Calculated properties

Formula	Symmetry	System	Functional	Result
Fe₄Cu₅	I4/mmm	-	r²SCAN	volume 12 Å³ per atom
PdNi₂Tl	P4/mmm	-	HSE03	theoretical band gap 0.0 eV
Ga₅P₂As₃	I4̄m2	-	r²SCAN	density 4.859 g/cm³; mean distance to the nearest neighbour 2.410 Å; lattice constant a 3.948 Å; lattice constant c 27.86 Å; mean distance from the Ga site to its 4 nearest neighbours 2.416 Å
BaAuGe₃	I4mm	at the lattice parameters of BaIrGe₃	PBEsol	resistivity at 300 K 13 μΩ cm
GaRh₃	I4/mmm	-	PBEsol	resistivity times mean free path, ρλ (in the basal plane) 17.57 10⁻¹⁶ Ω m²; resistivity times mean free path, ρλ (along c) 19.90 10⁻¹⁶ Ω m²
SnSeTe	P3̄m1	-	rVV10	lowest optical phonon at the zone centre (negative if imaginary) 33.41 cm⁻¹
CuAuI₂	P4̄m2	-	rSCAN	energy of mixing from CuI and AuI in the F-43m structure 5.861 meV/atom
BaPdZnGa	R3m	-	PBEsol	lowest optical phonon at the zone centre (negative if imaginary) 56.10 cm⁻¹; resistivity from phonons at 300 K (in the basal plane) 27.51 μΩ cm; resistivity from phonons at 300 K (along c) 129.7 μΩ cm; electron-phonon coupling constant λ 0.666; electrons' mean free path at 300 K 4.347 nm